- CePrSbO2 [I4mm, tetragonal]: r²SCAN net moment μ_net not counting the praseodymium 4f electrons 0.00 μB per formula unit
- Na2CePrSe4 [P2/m, monoclinic]: r2SCAN+rVV10 net moment μ_net not counting the praseodymium 4f electrons 0.00 μB per formula unit
- Li2CePrO2Se2 [P4mm, tetragonal]: r²SCAN net moment μ_net not counting the praseodymium 4f electrons 0.00 μB per formula unit
- Ce3Pr5N8 [R-3m, rhombohedral]: r²SCAN net moment μ_net not counting the praseodymium 4f electrons 0.00 μB per formula unit